Calculated properties

crystal & symmetry & case & method & calculated band gap [eV] \\
\hline
La₂LuO₉Y₃ & P3m1 & - & AM05 & 4.08 \\
ScTe & P63/mmc & +2% biaxial strain in the (0001) plane, other dimensions held & r²SCAN & 0.00 \\
Fe₂Ni₃Pt₂ & Cmmm & +0.5% uniaxial strain along [100] & BEEF-vdW & 0.00 \\
Rb3PoF & Pm-3m & - & PBEsol & 1.63 \\